DFT results

Task: estimate the r2SCAN meta-GGA result for Pd2PtBi [Pmma].
Answer: shear elastic modulus 29 GPa and elastic modulus 81 GPa